| Compound | Case | Theory | Remark | Reaction energy [eV] |
|---|---|---|---|---|
| otherwise clean Si(001) surface in its 2×1 reconstruction under −1.5% in-plane strain | reaction BH2* → BH* + H* (decomposition of an adsorbed fragment; the group's H moves to a surface Si atom that is three or more bonds from its site, and its B atom bonds to a surface Si atom that is two bonds from its site) at the two atoms of one dimer (Si-BH2 and Si-H), 2.29 nm² cell | RPBE//r2SCAN+rVV10 | not checked against measurements; a state with two lone dangling bonds may have a lower, spin-polarized form; the initial surface has a lower form; the surface rearranged as it relaxed | -0.46 |